First-principles data

We ran EAM (force field) on the (112̄0) surface of Fe₂PtNi intermetallic (R3̄m) (slab thickness = 7.8 Å) and found that its surface energy is 2.35 J/m².
When the (100) surface of lanthanum indium telluride (La₄InTe₃) (I4/mmm) (slab thickness = 12.8 Å) is calculated with HSE (remark: doubtful: it includes the strain energy of another functional's geometry), the surface energy is 0.49 J/m².
When the (10-10) surface of Ti2Co3Ge (P63/mmc) (8.3 Å film) is calculated with GGA-PBEsol, the surface energy is 2.85 J/m².
When the (112̄0) surface of CdAlAsSe (R3m) (slab thickness = 4.1 Å) is calculated with PBEsol+D3 (remark: doubtful: it includes the strain energy of another functional's geometry), the surface energy is 0.65 J/m².